DFT results

r²SCAN predicts that a Zn atom (bonded to 4 O; 3.96 Å from the defect) at interstitial H (charge +1; as a hydroxyl; nearest metals Zn at 2.5 Å, Ga at 2.6 Å, In at 2.6 Å, Zn at 2.9 Å and In at 3.1 Å) in a-InGaZnO₄ obtained at a quenching rate of 270 K ps⁻¹ (remark: not checked against measurements; a learned potential made the glass; without the cell's charged background, about 0.2 eV higher per unit of positive charge; with the core hole its sign may differ) has an initial-state Zn 1s binding-energy shift (relative to its element's mean in the defect-free film) of 0.02 eV and an initial-state Zn 1s binding-energy shift (relative to the same atom without the defect) of 0.01 eV.